Calculated properties

rutile SnO2, C-on-O substitution by hybrid DFT (HSE06) (remark: this charge state isn't settled) -> d_NN(C–O) at q = +6 1.26 angstrom, displacement of C from the lattice site in charge state +6 1.95 angstrom, d_NN(C–O) at q = +4 1.28 angstrom, displacement of C from the lattice site in charge state +4 2.99 angstrom, d_NN(C–O) at q = +3 1.27 angstrom, displacement of C from the lattice site in charge state +3 3.03 angstrom
P42/nmc tetragonal HfO2 containing 12.5% silicon on the metal sites, fully relaxed, single Hf28Si4O64 SQS by DFT (LDA) (remark: the same calculation in r2SCAN+rVV10 missed its lab check; the tetragonal cell is distorted, and is tetragonal only on average; the cell is held, and may deform if free) -> orientationally averaged static dielectric constant, clamped cell 27.6, smallest principal component of the clamped static dielectric tensor 17.6, intermediate principal value of the clamped static dielectric tensor 29.3, largest principal static dielectric constant at fixed strain 35.9
layer of atomic O on the Si-terminated PtSi(011) surface, axes b < a < c, 10.1 O atoms/nm² by r2SCAN+rVV10 on rescaled rev-vdW-DF2 geometries (remark: the same calculation in rev-vdW-DF2 missed its lab check on pure metals; metastable, as a structure with a displaced host atom lies over 1 eV lower) -> mean adsorption energy per O atom (O taken from gaseous H2O minus H2, negative if exothermic) 0.20 eV
non-crystalline In–Ga–Zn oxide with [In]:[Ga]:[Zn] = 4:2:3, O atom (bonded to 1 In and 2 Ga at 1.84 to 2.12 Å), quenched, defect-free, sample ID 5 by DFT (r2SCAN) (remark: such values missed their lab check; a learned potential made the glass) -> ¹⁷O QCC (C_Q) 5.34 MHz, quadrupole asymmetry parameter η 0.15
the Σ57 (227)[1-10] symmetric tilt grain boundary in CsCl-type RuAl by DFT-PBEsol (remark: not checked against measurements) -> W_sep 3.98 J/m^2
Ti(OMe)4 adsorbed on hydroxylated monoclinic HfO2(-111), with 2.3 terminal OH and 2.3 bridging OH per nm², adsorbed without dissociation, 0.76/nm² by r2SCAN+rVV10 (remark: a bond of the surface opens) -> closest bonding distance of adsorbate O to surface Hf 2.21 angstrom, closest bonding distance of adsorbate Ti to surface O 1.93 angstrom, largest change in titanium-oxygen bond length on adsorption 0.111 angstrom, largest change in carbon-oxygen bond length on adsorption 0.026 angstrom
W(110)/m-HfO2(010)/W(110) MIM structure with 5.6 added oxygen atoms per nm², W atom (bonded to 2 O at 2.18 to 2.35 Å and 7 W at 2.59 to 3.15 Å; 2.7 Å from the defect's centre; in the electrode's outer plane) at a W vacancy (in the electrode's outer plane) in a stack by DFT (r2SCAN) (remark: one small model of the interface) -> ground-state QTAIM charge of W 0.45 e
amorphous form of InGaZnO4, O atom (bonded to 2 Ga and 1 Zn; 2.53 Å from the defect) at interstitial H (charge -1; as a hydroxyl; nearest metals Zn at 2.2 Å, Ga at 2.4 Å, Ga at 2.6 Å, In at 2.7 Å and Ga at 3.1 Å) by DFT (r2SCAN) (remark: such values missed their lab check; a learned potential made the glass; the structure isn't a minimum in HSE06; metals trap two of the electrons, and in HSE06 such forms are almost never as stable as charge +1; includes a lasting rearrangement of the glass; the sign means little, as η is near 1) -> ¹⁷O QCC (C_Q) -5.64 MHz, quadrupole asymmetry parameter η 0.91
reaction N2* → 2 N* on Al-terminated θ-CuAl2(001) by RPBE//rev-vdW-DF2 -> transition-state energy relative to the gas-phase reactant 1.06 eV
Sr-substituted polar orthorhombic ZrO2 with Sr on 3.12% of cation sites and 1.56% of the O sites vacant to compensate it, (001) epitaxial film, -3% biaxial strain, alloy modeled by one Zr31SrO63 SQS by DFT-PBEsol (remark: not checked against measurements) -> a lattice parameter 5.109 angstrom, b 4.904 angstrom, c lattice parameter 5.204 angstrom
gas-phase ligand-exchange reaction PtCl2(CO)2 + Si2H6 → PtHCl(CO)2 + SiH3SiH2Cl by PBE0-D3(BJ)//ωB97X-D3(BJ) (remark: not checked against measurements) -> enthalpy of reaction at 298 K -60.5 kJ mol⁻¹
a-Al2O3 (7.2 OH/nm²), reaction [C6H6N]* + Ru(tmm)(CO)3 → [C6H6N]Ru(tmm)(CO)2* + CO (Ru(tmm)(CO)3 = tricarbonyl(trimethylenemethane)ruthenium) at a full inhibitor layer of aniline (bound by aniline + OH* → C6H6N* + H2O; 4.5 per nm²), less one molecule per cell,, 1.11 nm² of surface per supercell by ωB97M-V//r2SCAN+rVV10 (remark: not checked against measurements; an unconfirmed saddle; one patch of a glass that a learned potential made; the slab has a lower form) -> E_TS − E(separated reactants) 1.03 eV, energy barrier with respect to the adsorbed state 1.59 eV
hexagonal GaN, Ge-on-N substitution, charge 0, spin 1/2, about C1 symmetry, nucleus: Ga with 3 N at 1.95 Å and 1 Ge at 2.24 Å, 2.24 Å from the atom with the most spin by r2SCAN on HSE06 geometries -> ⁶⁹Ga quadrupolar coupling constant C_Q -11.9 MHz, local spin population from Voronoi analysis 0.000 electrons
reaction MnBr(CO)2(g) + e⁻ → Mn(CO)2⁺(g) + Br⁻(g) + e⁻ by CCSD(T)//ωB97X-D3(BJ) (remark: not checked against measurements) -> E_th (thermochemical, 0 K) 6.98 eV
excess Cu atom in non-crystalline Si4O5N2, total charge +1, E_F halfway between the band edges, sample mean over cells with the metal at each cell's lowest-energy site by DD-PBE0 on r2SCAN geometries (remark: not checked against measurements; a learned potential made the glass) -> solution energy (atomic Cu reference) -2.16 eV
Cu2O (111) surface, no adsorbates, reaction Cu(acnac)* + H* (on O) → Cu vacancy holding 1 H + Cu(acnac)(g) (acnac = 4-iminopent-2-en-2-olate) at a top Cu atom (originally bonded to 1 O), periodic surface cell, 1.24 nm² in area by r2SCAN+rVV10 (remark: not checked against measurements; its electronic state is in doubt) -> desorption energy of the etching product 3.15 eV
CH3CH(CH3)CH3(ads) → CH3CH(CH2)CH3(ads) + H(ads) on NiAl(110) with mixed Al/Ni termination by rev-vdW-DF2 (remark: not checked against measurements) -> surface reaction energy ΔE, each adsorbate in its own cell 0.73 eV
a-SiO2 (4.1 OH/nm²), reaction O-H* + Hf(OtBu)4 → O-Hf(OtBu)3* + tBuOH (Hf(OtBu)4 = tetrakis(tert-butoxo)hafnium) at a full inhibitor layer of trimethoxy(propyl)silane (bound by Si(nPr)(OMe)3 + H* → SiC5H13O2* + CH4O; 2.8 per nm²), 1.45 nm² surface unit cell, gas-phase pressure of 10 Pa by transition-state theory on HSE06-D3(BJ)//r2SCAN+rVV10 (remark: not checked against measurements; from a constrained structure, not a true saddle; one patch of a glass that a learned potential made; the final products' energy is unknown; the slab has a lower form; with estimated vibrations) -> log10(net TOF / s⁻¹) at 150 °C, without competing reactions -59.0, log10(net TOF / s⁻¹) at 250 °C, without competing reactions -49.3, log10(net TOF / s⁻¹) at 350 °C, without competing reactions -42.7
isolated Cu adatom on two pseudomorphic Co layers grown on Cu(111) by transition-state theory on r2SCAN+rVV10 with PBEsol's prefactor (remark: not checked against measurements; the added element's arrangement is assumed; only a scale, as the barrier is under 3 kT) -> single-path hopping rate in the most favorable direction at 25 °C 1.1e+11 s⁻¹, single-path hopping rate in the most favorable direction at 100 °C 2e+11 s⁻¹, single-path hopping rate in the most favorable direction at 250 °C 3.9e+11 s⁻¹, single-path hopping rate in the most favorable direction at 400 °C 5.6e+11 s⁻¹
adsorbed NO on an unsupported MoS2 monolayer, adsorbed without dissociation, 0.72/nm² by HSE06-D3//r2SCAN+rVV10 (remark: not checked against measurements) -> E_ads (negative for stable adsorption) -0.14 eV
bare Ru(0001) surface, isopropoxodimethylaluminium adsorbed on a full inhibitor layer of bis(dimethylamino)dimethylsilane (bound by SiMe2(NMe2)2 → SiC6H17N2* + ½ H2; 1.9 per nm²), less one molecule per cell,, 1.57 nm² surface unit cell, gas-phase pressure of 10 Pa by transition-state theory on optB88-vdW//r2SCAN+rVV10 (remark: not checked against measurements; with estimated vibrations) -> log₁₀ of the equilibrium fractional surface coverage of the undissociated molecule at 250 °C, reactions excluded 0.0
freestanding (001)-oriented HfO2 thin film 6 cation layers thick, cut from the ferroelectric orthorhombic Pca2_1 phase, polar axis c, 1×2 cell, with 2 × (OH⁻ added on the positive face and H⁺ added on the negative face), doped with 1 Y for Hf and 1 interstitial H per 52 Å² cell, dopants in the outermost cation layer at the polarization's positive face by PBEsol on r2SCAN+rVV10 geometries (remark: not checked against measurements) -> solution energy (taking up bixbyite Y2O3 and H2O and giving off monoclinic HfO2) -1.198 eV per Y
[Sb(HPO4)(OH)2(H2O)]⁻ dissolved in water, seesaw, singlet, ligand bound by 1 phosphoryl O, protonated at phosphoryl O; ligand, in any protonation state: phosphate by B3LYP-D4/C-PCM with no outer waters -> bond distance d(O–H) for the H with the most positive atomic charge 0.971 angstrom, E_ZPE 203.7 kJ mol⁻¹, number of atoms directly bonded to the antimony atom 4
PbRh (#191), r2SCAN-optimized geometry by LAK + Boltzmann transport with a constant relaxation time (remark: the same calculation in r2SCAN missed its lab check on Hall coefficients for a constant mean free path; so anisotropic that a polycrystal's value can lie far from the mean) -> ordinary Hall coefficient R_0 at 295 K in a weak field parallel to a (negative for electron-like carriers) 2.79 ×10⁻¹⁰ m³/C, weak-field ordinary Hall constant at 295 K for a c-axis field (positive if hole-like) -12.6 ×10⁻¹⁰ m³/C, orientationally averaged weak-field ordinary Hall coefficient at 295 K -2.34 ×10⁻¹⁰ m³/C